Q: What does DFT-r2SCAN give for GaRuNiHf (F-43m)?
A: The magnetic moment per atom is 0.15 μ_B/atom.

Task: estimate the DFT-r2SCAN result for Zn3Au4Sr2Si (P-4m2).
Answer: ρλ along the worst axis 46.4 ×10⁻¹⁶ Ω m²

Q: What does DFT-r2SCAN give for Au4MnTi (P4/mmm)?
A: The Bader partial charge averaged over Ti sites is 1.56 e, the Bader partial charge averaged over Mn sites is 1.06 e and the Bader partial charge averaged over Au sites is -0.65 e.

Task: estimate the DFT-r2SCAN result for Ga5Cu (I4/mcm).
Answer: ε″ (interband, 3 eV) 11 and ε″ (interband, 5 eV) 3.4